Computed values

Cu2ScTe3 (space group C2/m), neutral Te vacancy
functional: r²SCAN+rVV10
vacancy-induced Δμ_tot: 0.00 μ_B